Simulation summary

Crystal & Symmetry & Case & Theory & Computed smallest direct gap [eV] \\
\hline
BiSi2NbO8 & I-4m2 & (100) surface, 6.9 Å film & PBE0@PBE & 4.486 \\
SiO2 & - & (010) film, about 9 Å thick, with S for the outermost O & DFT-HSE06 & 2.222 \\